Computed values

When the band of the C-C stretch of CH3 bonded to C (mixed with the N-C stretch of CH2 bonded to C and N; the lower in wavenumber of 2 such; 2 modes per cell) at the reacting site after the step O-H* + O-Hf(NEtMe)3* → (O)2Hf(NEtMe)2* + HNEtMe (earlier: Hf(NEtMe)4 binds at O-H and loses NEtMe as HNEtMe) on a-SiO2 surface at a coverage of 4.1 OH/nm² (A_cell = 1.5 nm²) is calculated with PBEsol (remark: not checked against measurements; one small patch, and a learned potential made the glass; the product may have lower forms), the out-of-plane IR intensity per cell is 36 km/mol.
When a metal with a share of the trapped electrons at an O vacancy holding one H (charge -1; with two electrons trapped on metals) in amorphous In-Ga-Zn oxide (In:Ga:Zn = 1:1:4) is calculated with r²SCAN ΔSCF (remark: not checked against measurements; a learned potential made the glass; without the cell's charged background, about 0.2 eV higher per unit of positive charge; most sites may ionize in a larger cell; some sites include a lasting rearrangement of the glass; most sites are probably less stable than at charge +1), the Zn 2p XPS binding-energy shift from the element's average in the defect-free film (lowest of 14 sites occupied by Zn) is -0.28 eV, the highest Zn 2p core-level shift among 14 Zn sites, relative to the mean Zn 2p binding energy of the defect-free film is 0.37 eV and the average Zn 2p chemical shift for zinc bonded to 3 O (9 sites, relative to the mean zinc binding energy in the defect-free film) is -0.01 eV.
When the etch step *NH2 + *NH → *N + NH3(g) (NH3 forming from NH2 and a neighbouring NH; once the site has reacted with 3 HBr) on bare TiN(100) (1.16 nm² cell) is calculated with rev-vdW-DF2//r²SCAN+rVV10 (remark: not checked against measurements; a higher saddle may lie on the way; its electronic state is in doubt; the initial surface may have a lower form; the reference surface relaxed to a lower form; the saddle covers only a later part of the step), the Ea,overall (largest rise from any state to a later one, incl. desorption) is 1.10 eV.
When Mn(Ga) in alpha-Ga2O3 (No. 167) (orientation-averaged, defect charge +1, spin moment 3 μB, neglecting scattering by free electrons and holes) is calculated with PBEsol (partly with r²SCAN force constants) + T-matrix and Boltzmann transport (remark: the same calculation in r2SCAN missed its lab check on dopants that give free carriers; the defect's scattering is probably a little low; leaves out scattering by the defect's spin or reorientation), the number density of defects degrading the 300 K lattice thermal conductivity by 10% is 3.1e+20 cm^-3.
When a Ga atom (neighbours O at 1.82, 1.84 and 1.90 Å; H at 1.57 Å; nearest metal In at 3.04 Å; 1.57 Å from the defect) at an O vacancy holding one H (charge +1; as H on metal; the missing O was bonded to 2 In and 2 Ga; nearest metals In at 1.9 Å, Ga at 2.0 Å, In at 2.1 Å, Ga at 2.9 Å and Ga at 3.6 Å) in amorphous In-Ga oxide (In:Ga = 2:1) is calculated with LAK on r²SCAN geometries (remark: such values missed their lab check; a learned potential made the glass; includes a lasting rearrangement of the glass), the C_Q (e²qQ/h) of ⁷¹Ga is 18.8 MHz and the quadrupolar asymmetry parameter ηQ is 0.31.
When a Zn atom (bonded to 3 O; to 4 O without the defect; 1.69 Å from the defect) at an O vacancy (charge 0; the missing O was bonded to 2 In, 1 Ga and 1 Zn; nearest metals Zn at 1.7 Å, Ga at 1.7 Å, In at 2.4 Å, In at 2.4 Å and Ga at 3.3 Å) in In-Ga-Zn oxide (amorphous, 4:1:1 metal atomic ratio) is calculated with r2SCAN (remark: such values missed their lab check; a learned potential made the glass; the sign means little, as η is near 1), the nuclear quadrupole coupling constant C_Q of ⁶⁷Zn is 20.4 MHz and the quadrupolar asymmetry parameter ηQ is 0.95.
We ran r²SCAN+rVV10 on a bilayer of GaSe-type Ga2SSe (Se-Ga-Ga-S from the bottom) on GaSe in AbbA BccB stacking (stacking order: bottom → top, anions: uppercase, in-plane lattices: strained to match) (remark: not checked against measurements) and found that its van der Waals gap (distance between facing atomic planes) is 3.321 angstrom, its potential step (top vacuum minus bottom vacuum) is -240.0 mV, its interlayer shear mode of rigid layers is 13.2 cm⁻¹, its rigid-layer breathing mode frequency is 25.4 cm⁻¹ and its sheet density of electrons donated by the lower layer to the upper layer is 0.68 ×10¹² cm⁻².
We ran ωB97M-V/SMD//B3LYP-D4 on the transition state in the aqueous oxidation of the Ge-H bond of Ge(GeH3)3-H (a cluster model of germanium) by peracetic acid with HF (3 further explicit waters, etchant at 1 mol/L, its parts already together, one-step oxidation; at this point: Ge-O forms, H-O forms, Ge-H breaks and O-O breaks) (remark: probably too high, as this functional overestimates saddles with a long O-O bond) and found that its Wiberg bond order between the central Ge and the leaving H is 0.70, its central Ge atomic charge (IAO) is 0.05 e, its IAO charge on the leaving H is 0.02 e and its Ge-O Wiberg bond order (forming bond) is 0.10.
We ran HSE06 on the C(O)-Si(Zr) associate in monoclinic ZrO2 (charge +1, spin 1/2, on the O site with 4 Zr at a mean 2.21 Å, about C1 symmetry, nucleus: O with 1 C at 1.43 Å and 3 Zr at 2.14 to 2.41 Å, 1.43 Å from the atom with the most spin) (remark: this charge is never the stable one) and found that its ¹⁷O principal hyperfine coupling constant (smallest in magnitude) is 4.41 MHz, its intermediate-magnitude principal value of the ¹⁷O hyperfine tensor is 6.81 MHz, its largest-magnitude principal value of the ¹⁷O hyperfine tensor is -53.5 MHz and its core spin-polarisation contribution to A_iso(¹⁷O) is 15.3 MHz.
When a Cl atom (bonded to Cl, and to Al of the surface) of intact adsorbed Cl2 on clean AlN(10-10) surface (surface coverage 1.08 nm⁻²) is calculated with r²SCAN on r²SCAN+rVV10 geometries (remark: at best metastable, as a reacted form is lower), the net Bader charge of the chlorine atom in the ground state is -0.22 e.
We ran r²SCAN on HSE06 geometries on Al on Si's site next to Mg on Si's site in 4H-SiC (P63mc) (4H polytype, charge 0, spin 3/2, on the hexagonal site of Si and the quasi-cubic site of Si, about Cs symmetry, nucleus: C with 3 Si at 1.86 to 1.87 Å and 1 Mg at 2.12 Å, 3.53 Å from the atom with the most spin) and found that its Voronoi atomic spin population ρ is 0.452 electrons.
When the breaking of the Si-N bond of the SiN_x model cluster Si(NH2)2(OH)-N(SiH3)2 by the H3PO4/H3O⁺ pair in water (extra explicit H2O: 3, etchant: 1 mol/L, preassociated, mechanism: associative) is calculated with PBE0-D3(BJ)/SMD//B3LYP-D4 (remark: this method missed its lab check), the ΔG‡ of TS4 (H transfer) measured from the separated reactants at 25 °C is -34.4 kJ mol⁻¹, the free energy of the adduct INT4 relative to the isolated reactants at 25 °C is -71.0 kJ mol⁻¹, the G_rel of the 5th TS (Si-N bond scission, T = 25 °C, referenced to separated reactants) is -52.7 kJ mol⁻¹ and the free energy of the product complex with respect to the isolated reactants at 25 °C is -111.8 kJ mol⁻¹.
When the gas-phase formation of Sc(PH2)Cl2 and HCl from ScCl3 and PH3 by protonolysis is calculated with collision-limit rate theory on ωB97M-V//ωB97X-D3(BJ) (remark: this method missed its lab check on rates; no saddle was found, and the real rate may be far lower), the log₁₀ of an upper limit to the reaction efficiency per collision at 100 °C in the high-pressure limit is -20.9, the log₁₀ of an upper limit to the reaction efficiency per collision at 200 °C in the high-pressure limit is -16.2, the log₁₀ of an upper limit to the reaction efficiency per collision at 300 °C in the high-pressure limit is -13.2 and the log₁₀ of an upper limit to the reaction efficiency per collision at 400 °C in the high-pressure limit is -11.1.
We ran HSE06 on near-interface C interstitial in the nitrided SiO2/4H-SiC(11-20) stack (2.3 Å into the 4H-SiC from interface 2, bonded to 1 C + 1 N + 1 Si at charge +2, bonded to 4 Si at charge -1) (remark: one site in one model; the defect moves or rebonds away from this site; its depth differs with its charge; this method missed its lab check; includes rebonding) and found that its vertical (0 → -1) level relative to the valence band maximum of 4H-SiC is 3.61 eV, its lattice relaxation energy following the vertical 0 → -1 transition is 0.56 eV, its vertical (-1 → 0) level relative to the valence band maximum of 4H-SiC is 2.36 eV, its lattice relaxation energy following the vertical -1 → 0 transition is 0.69 eV and its total mass-weighted displacement, 0/-1 is 6.2 amu^½ Å.
We ran ωB97X-D3(BJ) on the transition state of the gas-phase abstraction Cu(acac)2 + NH2 → Cu(CH3C(O)CHC(CH2)O)(acac) + NH3 (triplet path; acac: acetylacetonate) and found that its interatomic distance R(C-H) of the cleaving bond is 1.30 angstrom, its bond order (Mayer) of the C–H bond undergoing cleavage is 0.57, its forming N–H bond length is 1.29 angstrom and its Mayer bond order (MBO) of the N–H bond being formed is 0.50.
We ran r²SCAN+rVV10 on the band of the O-H stretch of weakly hydrogen-bonded OH bonded to Ti (2 modes per cell) on anatase TiO2(001) with a terminal OH density of 4.7 nm⁻² (A_cell = 1.3 nm²) (remark: not checked against measurements; the real surface's full reconstruction is left out) and found that its out-of-plane IR intensity per cell is 17 km/mol.